Calculated properties

the reaction Ru(C2H5)Cp(CO)2* → Ru(C2H5)Cp(CO)* + CO* on Ru(10-15) precovered with 4.1 C2H5 per nm², 1.69 nm² cell by r2SCAN+rVV10//rev-vdW-DF2 (remark: the same calculation in rev-vdW-DF2 missed its lab check on clean surfaces' barriers; any barrier to entering the layer is left out) -> transition-state energy relative to the gas-phase reactant -2.28 eV
conversion of surface-bound CH$_{3}$CH$_{2}$I to surface-bound CH$_{3}$CHI and one H adatom on Rh(111) with acac preadsorbed at an areal density of 1.9 nm⁻², 1.57 nm² cell, acac: acetylacetonate by r2SCAN+rVV10//rev-vdW-DF2 (remark: the same calculation in rev-vdW-DF2 missed its lab check on clean surfaces' barriers; any barrier to entering the layer is left out; the slab's lower magnetic state isn't used) -> transition-state energy relative to the gas-phase reactant -0.61 eV
HCOOH* → HCOO* + H* on Mo(110) precovered with 1.7 C$_{6}$H$_{6}$/nm², 1.75 nm² of surface per periodic cell by r2SCAN+rVV10//rev-vdW-DF2 (remark: the same calculation in rev-vdW-DF2 missed its lab check on clean surfaces' barriers; any barrier to entering the layer is left out) -> transition-state energy relative to the gas-phase reactant -1.40 eV
dissociation of adsorbed SiCl$_{4}$ into adsorbed SiCl$_{3}$ and Cl on CO-precovered Ni/Si-terminated NiSi(111) (6.9 CO/nm²), 1.16 nm² of surface per periodic cell by RPBE//rev-vdW-DF2 (remark: the surface itself rearranges) -> transition-state energy relative to the gas-phase reactant 2.94 eV, transition-state energy relative to that on the clean surface, both referenced to the gas phase 1.90 eV